We ran ωB97M-V//r2SCAN+rVV10 on (1,3-cyclohexadiene)(methylcyclopentadienyl)iridium adsorbed on amorphous SiO2 with 4.1 OH per nm² (1.45 nm² cell) (remark: not checked against measurements; one patch of a glass that a learned potential made; the slab has a lower form) and found that its molecular adsorption energy (negative if bound) is -1.17 eV.

When the reaction Ru(EtCp)(NC4H4) → Ru(EtCp)* + NC4H4* (Ru(EtCp)(NC4H4) = (ethylcyclopentadienyl)(pyrrolyl)ruthenium) on bare TiN(100) (1.16 nm² cell) is calculated with RPBE//r2SCAN+rVV10 (remark: r2SCAN+rVV10 missed its lab check on barriers; a higher saddle may lie on the way; a lower, reacted state exists; an approximate top, which may be no true saddle), the activation barrier from the adsorbed state is 1.42 eV.

We ran transition-state theory on optB88-vdW//r2SCAN+rVV10 on tetrakis(dimethylamido)hafnium adsorbed on a full inhibitor layer of pinacolborane (bound by HBpin + H* → BC6H12O2* + H2; 3.3 per nm²), less one molecule per cell, on amorphous HfO2 film surface with an areal OH density of 6.7/nm² (1.19 nm² periodic slab, gas held at 10 Pa) (remark: not checked against measurements; one patch of a glass that a learned potential made; with estimated vibrations) and found that its log10 of the equilibrium fractional coverage by the intact molecule at 250 °C, ignoring reactions is -3.6.

When tricarbonyl(trimethylenemethane)ruthenium adsorbed on a full inhibitor layer of ethanol (bound by EtOH + OH* → C2H5O* + H2O; 3.4 per nm²) on amorphous MoO3 with 4.1 OH per nm² (a model of molybdenum's native oxide) (1.46 nm² cell, gas at 10 Pa) is calculated with transition-state theory on rev-vdW-DF2//r2SCAN+rVV10 (remark: not checked against measurements; one patch of a glass that a learned potential made; with estimated vibrations), the log10 of the equilibrium fractional coverage by the intact molecule at 250 °C, ignoring reactions is -9.0.

When the reaction MoF6 → MoF5* + F* at a full inhibitor layer of butylphosphonic acid (bound by BuPO3H2 → PC4H10O3* + ½ H2; 5.9 per nm²) on Mo(110) (clean surface) (1.54 nm² surface unit cell) is calculated with rev-vdW-DF2//r2SCAN+rVV10 (remark: not checked against measurements; a structure isn't fully relaxed; from a constrained structure, not a true saddle; its electronic state is in doubt; the inhibitors move aside, over an unknown barrier), the apparent barrier (transition state vs. separated reactants) is 5.15 eV and the ΔE‡ shift of the TS level by the inhibitor (inhibited − uninhibited, best site on each) is 7.69 eV.

When the reaction SiMe2(NMe2)2 → C6H17N2Si* + H* (by C-H scission, with the H going to the surface's N; SiMe2(NMe2)2 = bis(dimethylamino)dimethylsilane) on distorted cubic TaN(100), bare (1.54 nm² periodic slab, gas held at 10 Pa) is calculated with transition-state theory on r2SCAN+rVV10 (remark: this method missed its lab check on sticking probabilities; a structure isn't fully relaxed; the ideal slab's distortion is peculiar to this cell; the product can fall back, so it assumes a further step that takes 1 s; with estimated vibrations), the log10 of the site-normalized net reaction rate in s⁻¹ at 150 °C, with competing channels neglected is -1.9, the log10 of the site-normalized net reaction rate in s⁻¹ at 250 °C, with competing channels neglected is -1.3, the log10 of the site-normalized net reaction rate in s⁻¹ at 350 °C, with competing channels neglected is -0.9 and the log10 of the site-normalized net reaction rate in s⁻¹ at 450 °C, with competing channels neglected is -1.6.

When the reaction MoOCl4 → MoOCl3* + Cl* at a full inhibitor layer of butanethiol (bound by BuSH → C4H9S* + ½ H2; 6.1 per nm²), less one molecule per cell, on W(110) (clean surface) (1.48 nm² periodic slab, gas held at 10 Pa) is calculated with transition-state theory on optB88-vdW//r2SCAN+rVV10 (remark: not checked against measurements; from a constrained structure, not a true saddle; other bonds change too; the inhibitors move aside, over an unknown barrier; the product can fall back, so it assumes a further step that takes 1 s; the reference layer relaxed to a lower form; with estimated vibrations), the log10 of the site-normalized net reaction rate in s⁻¹ at 250 °C, with competing channels neglected is 2.5, the log10 of the site-normalized net reaction rate in s⁻¹ at 400 °C, with competing channels neglected is 2.0 and the log10 of the site-normalized net reaction rate in s⁻¹ at 550 °C, with competing channels neglected is 1.6.

We ran transition-state theory on r2SCAN+rVV10 on bis(ethylcyclopentadienyl)ruthenium adsorbed on a full inhibitor layer of pinacolborane (bound by HBpin + H* → BC6H12O2* + H2; 1.7 per nm²), less one molecule per cell, on amorphous Si3N4 with 4.3×10¹⁴ cm⁻² NH2 and 4.3×10¹⁴ cm⁻² NH (1.16 nm² surface unit cell) (remark: not checked against measurements; one patch of a glass that a learned potential made; the slab has a lower form; with estimated vibrations) and found that its Arrhenius activation energy of molecular desorption at 250 °C is 1.01 eV, its lg(A/s⁻¹) for desorption of the undissociated molecule, T = 250 °C is 18.2, its log10[k_des,mol (s⁻¹)] at 150 °C is 6.2, its log10[k_des,mol (s⁻¹)] at 250 °C is 8.5 and its log10[k_des,mol (s⁻¹)] at 350 °C is 10.1.